Q: What does GGA-PBEsol give for AcCuSO6 [P312]?
A: The average electron effective mass is 1.63 m₀.